Simulation summary

Crystal  Functional  Nearest Ru neighbor distance at the minimum-energy binding site [angstrom]  h_ad at the global-minimum site (zero at the clean surface's outermost atom) [angstrom]  Bader partial charge at the energetically preferred site [e]  abs(m_s) of the adatom from Hirshfeld partitioning, lowest-energy adsorption site [μ_B]  hcp versus fcc hollow energy difference, hcp minus fcc [eV]
isolated Cu adatom on Ru(0001) under 3% biaxial tensile strain  r2SCAN+rVV10  2.48  1.80  0.03  0.00  -0.089